[MACE-MPA-0 (machine-learned potential)] orthorhombic Sr₃P₄(0 1 0) surface [Fdd2, No. 43], 12.9 Å thick: surface energy = 0.60 J/m²
[PET-MAD-S 1.6 (machine-learned potential)] rhombohedral TiBaO₃ [R3m, No. 160], La_Ba, (0001)-oriented, in-plane biaxial strain of -1.6%, 1 of 7 sites doped: substitution energy = -1.20 eV
[r²SCAN] tetragonal HfMgO₃ [I4/mcm, No. 140] (remark: doubtful: it includes the strain energy of another functional's geometry): energy of formation = -3.18 eV per atom
[MACE-MPA-0 (machine-learned potential)] monoclinic YCdO₂Br [P2₁/m, No. 11]: bulk modulus = 45 GPa